formula & case & method & remark & result \\
\hline
8-formula-unit BaTiO$_{3}$ perovskite supercell with 6 Nd substituted for Ba and 6 Al for Ti & one quasi-random cell, stress-free, space group Ama2, pseudocubic axes a ≤ b ≤ c, single domain at 0 K and fixed strain & r2SCAN+rVV10 with PBEsol's Born charges and ε∞ & not checked against measurements & relative permittivity ε$_{r}$ in the a direction from the D–E chord between ±1 MV/cm 36.6; induced polarization P$_{ind}$ (1 MV/cm, E ∥ a) 3.15 μC/cm2; stored energy density ∫E dP from 0 to 1 MV/cm along a 1.57 J/cm³ \\
Be-alloyed rock-salt CaO containing 8 Be in place of Ca per 16 formula units & one quasi-random atomic arrangement, lattice vectors frozen at their stress-free values, symmetry P1, pseudo-cubic axes a, b, c from shortest to longest, one domain at 0 K & r2SCAN+rVV10 with PBEsol's Born charges and ε∞ & not checked against measurements; the rock-salt cell is probably only metastable; the rock-salt cell is partly reconstructed & dielectric constant along c between fields of ±1 MV/cm 11.4; induced polarization along c at 1 MV/cm 0.92 μC/cm2; ESD at 1 MV/cm along c 0.46 J/cm³ \\
rock-salt MgO with 4 Al for Mg and 2 Mg vacancies per 16 formula units & minimum-energy arrangement found, unstressed, SG C2/m, axes of the pseudocubic cell labeled a ≤ b ≤ c, single domain, T = 0 K, fixed strain & PBEsol & not checked against measurements; r2SCAN+rVV10 misses the rise in permittivity seen in real (Be,Mg)O films & relative permittivity ε$_{r}$ in the a direction from the D–E chord between ±1 MV/cm 32.6; induced polarization P$_{ind}$ (1 MV/cm, E ∥ a) 2.80 μC/cm2; stored energy density ∫E dP from 0 to 1 MV/cm along a 1.36 J/cm³ \\
perovskite BaTiO3 with 2 Gd for Ba and 1 Ba vacancy in 8 formula units & lowest arrangement found, stress-free, space group P4mm, pseudocubic axes a ≤ b ≤ c, single domain at 0 K and fixed strain & r2SCAN+rVV10 with PBEsol's Born charges and ε∞ & this method missed its lab check; functionals give different forms of the perovskite cell; the cell is polar, so this may be a frozen ferroelectric's response & dielectric constant along b between fields of ±1 MV/cm 58.9; b-axis polarization induced by an electric field of 1 MV/cm 5.12 μC/cm2; ESD at 1 MV/cm along b 2.54 J/cm³ \\
a (001) superlattice of anatase TiO2 and SnO2 & 5 and 1 cation planes in turn, stress-free, space group I-4m2, the ideal anatase cell's axes a ≤ b, single domain at 0 K and fixed strain & PBEsol & the same calculation in r2SCAN+rVV10 missed its lab check & finite-field dielectric constant along the stacking direction between ±1 MV/cm 21.3; induced polarization perpendicular to the layers at E = 1 MV/cm 1.80 μC/cm2; energy-storage density W at E = 1 MV/cm (E ⊥ layers) 0.90 J/cm³ \\
anatase-type TiO$_{2}$ with Ti-site co-doping by 2 La and 1 W per 16 formula units & most stable configuration found, cell and ions fully relaxed, P1 symmetry, ideal anatase axes (a ≤ b), single-domain response at fixed strain, T = 0 K & r2SCAN+rVV10 with PBEsol's Born charges and ε∞ & this method missed its lab check; the cell is polar, so this may be a frozen ferroelectric's response & dielectric constant along b between fields of ±1 MV/cm 52.5; electric-field-induced polarisation at 1 MV/cm along the stiffer of +b and −b 4.44 μC/cm2; energy-storage density W at E = 1 MV/cm (E ∥ b, stiffer polarity) 2.19 J/cm³; P$_{ind}$ along b at 1 MV/cm (softer field polarity) 4.68 μC/cm2; stored energy density at 1 MV/cm along the b axis for the softer field polarity 2.33 J/cm³ \\
perovskite BaZrO$_{3}$ supercell of 8 formula units with 1 Zr replaced by Zn and 1 O removed & most stable configuration found, fully relaxed cell, monoclinic Cm, pseudocubic a ≤ b ≤ c, monodomain, constant strain, T = 0 K & LDA & not checked against measurements; the cell is polar, so this may be a frozen ferroelectric's response & dielectric constant along c between fields of ±1 MV/cm 43.3; polarization change ΔP from 0 to 1 MV/cm along the stiffer of the ±c directions 3.72 μC/cm2; U$_{stored}$ (1 MV/cm, E ∥ c, stiffer polarity) 1.84 J/cm³; polarization change ΔP from 0 to 1 MV/cm along the softer of the ±c directions 3.77 μC/cm2; energy stored per unit volume at 1 MV/cm with the field along c in the more easily polarised sense 1.87 J/cm³ \\
8-formula-unit SrHfO$_{3}$ perovskite supercell with 1 Na substituted for Sr and 1 F for O & most stable configuration found, fully relaxed, Pm symmetry, pseudocubic a ≤ b ≤ c, clamped single-domain values at 0 K & LDA & not checked against measurements & relative permittivity ε$_{r}$ in the a direction from the D–E chord between ±1 MV/cm 28.0; change in a-axis polarization from 0 to 1 MV/cm for the field polarity with the smaller response 2.39 μC/cm2; energy-storage density W at E = 1 MV/cm (E ∥ a, stiffer sense) 1.19 J/cm³; P$_{ind}$ at 1 MV/cm along the more polarizable of +a and −a 2.39 μC/cm2; stored energy density ∫E dP from 0 to 1 MV/cm along a, in the softer sense 1.21 J/cm³ \\
coherent rutile TiO$_{2}$/SnO$_{2}$ multilayer with periodic (100) stacking & alternating 7 and 1 cation planes, relaxed to zero stress, space group P2/m, ideal rutile axes, single-domain response at constant strain and 0 K & r2SCAN+rVV10 with PBEsol's Born charges and ε∞ & this method missed its lab check; the rutile cell can't hold a distortion that may lower it; functionals disagree on whether it's polar; undoped rutile TiO2 comes out much too soft & finite-field dielectric constant along the stacking direction between ±1 MV/cm 72.7; induced polarization perpendicular to the layers at E = 1 MV/cm 6.35 μC/cm2; energy-storage density W at E = 1 MV/cm (E ⊥ layers) 3.17 J/cm³ \\
anatase-type TiO$_{2}$ with Ti-site co-doping by 1 In and 1 P per 16 formula units & lowest-energy ordering among those searched, stress-free, space group Pm, ideal anatase axes with a ≤ b, single domain at 0 K, strain fixed & LDA & the same calculation in r2SCAN+rVV10 missed its lab check; the cell is polar, so this may be a frozen ferroelectric's response & relative permittivity ε$_{r}$ in the a direction from the D–E chord between ±1 MV/cm 55.2; induced polarization P$_{ind}$ (1 MV/cm, E ∥ a) 4.80 μC/cm2; stored energy density ∫E dP from 0 to 1 MV/cm along a 2.31 J/cm³ \\
(Lu, H) co-doped anatase TiO$_{2}$ (1 Lu_Ti + 1 H_i in 16 f.u.) & lowest-energy ordering among those searched, stress-free, space group Pm, ideal anatase axes with a ≤ b, single domain at 0 K, strain fixed & PBEsol & the same calculation in r2SCAN+rVV10 missed its lab check; seems to include a switch that may be irreversible & relative permittivity ε$_{r}$ in the a direction from the D–E chord between ±1 MV/cm 81.0; change in a-axis polarization from 0 to 1 MV/cm for the field polarity with the smaller response 5.14 μC/cm2; energy-storage density W at E = 1 MV/cm (E ∥ a, stiffer sense) 2.53 J/cm³; P$_{ind}$ at 1 MV/cm along the more polarizable of +a and −a 9.02 μC/cm2; stored energy density ∫E dP from 0 to 1 MV/cm along a, in the softer sense 3.49 J/cm³ \\
anatase cell of 16 TiO$_{2}$ units with 1 of its oxygen atoms replaced by sulfur & stress-free, space group Pm, the ideal anatase cell's axes a ≤ b, single domain at 0 K and fixed strain & LDA & the same calculation in r2SCAN+rVV10 missed its lab check; functionals give different space groups; the cell is polar, so this may be a frozen ferroelectric's response & dielectric constant along b between fields of ±1 MV/cm 71.2; b-axis polarization induced by an electric field of 1 MV/cm 6.22 μC/cm2; ESD at 1 MV/cm along b 2.95 J/cm³ \\